Measurements on SnTe (Fm-3m) find a band gap of 0.18 eV (NaCl type, 300 K). RPBE predicts that rock-salt SnTe (Fm-3m) has a theoretical E<sub>g</sub> of 0.18 eV.